Calculated properties

Compound & Space group & Case & Method & Largest atomic spin magnetic moment [μB] \\
\hline
Sr2CuGe2O7 & P-421m & (100) surface, 4.1 Å film & DFT-PBEsol & 0.534 \\